Calculated properties

GaInN2 (P3m1, no. 156), ordered P3m1 structure with 38% unlike-atom pairs / GFN1-xTB (tight binding) / volume per atom: 15.0 Å^3/atom
ScSbSe2Te, freestanding sheet, +1% in-plane biaxial strain / HSEsol (remark: doubtful) / VBM depth below vacuum: 6.47 eV
MoCrO6 (P4/mmm, no. 123) / LAK (remark: doubtful) / net magnetic moment μ: 0.00 Bohr magnetons per atom
HfWTi2O8 (Pmmm), +0.8% biaxial strain in the (001) plane / PBEsol (remark: doubtful) / DOS within ~0.4 eV of EF: 0.421 states/eV per atom / spin polarisation of the electronic states near the Fermi level: 29.71 % / maximum local spin moment: 0.386 Bohr magnetons
Ba2ZrTiO6 (P4/mmm), +3% uniaxial strain along [110], other dimensions held / r2SCAN (remark: doubtful) / electron effective mass: 0.78 m_0
ZnHgSe2 (P3m1, no. 156) / LDA / volume per atom: 24.8 Å^3/atom
GaAlBi2O6 (R3, no. 146) / PBE / theoretical direct gap Eg,dir: 3.168 eV
Al5Zn2Cu3 (Cm, no. 8), under uniaxial strain of -1.2% in the [001] direction / PET-OMAD-S (machine-learned potential) / strain energy per atom: 0.529 meV/atom / uniaxial stress σ (positive in tension): -0.985 GPa
Cs4I3Br (Im-3m, no. 229), under 6 GPa / PBE / volume per atom: 36.9 Å^3/atom
Na3LiZn2S4 (Imm2), +1.6% uniaxial strain along [100] / r2SCAN / electron effective mass: 0.26 m_0
ScK2BO4 (F-43m, no. 216) / r2SCAN / electron effective mass: 0.47 m_0
MgTiO3 (C2/c) / PBE / enthalpy of formation: -2.91 eV atom⁻¹; vs measured: MgTiO3 (geikielite, rhombohedral, R-3): formation enthalpy -1573 kJ/mol (298 K)